MACE-MPA-0 (machine-learned potential) gives In2HfBr2I4 (space group C2/m) (biaxially strained by +1.5% in the (100) plane) an atomic volume of 42.3 Å³/atom.
PET-MAD-S 1.6+D3(BJ) (machine-learned potential) gives Cd2Hg3S5 (space group R3m) a ΔHf of -0.50 eV/atom.
In the lab, unstrained TiO2 (anatase, I41/amd) shows an electron mass of 1 m_e (smallest effective mass, slightly oxygen-deficient). mBEEF predicts that baddeleyite-type TiO2 (+3% [010] uniaxial strain) has an average electron effective mass of 1.69 m₀.
PBEsol gives an isolated sheet of PbFI (+2% in-plane uniaxial strain perpendicular to the shortest lattice vector, other dimensions fixed) a strain energy of 1.388 meV atom⁻¹ and a σ2D (uniaxial, tensile positive) of 0.907 N/m.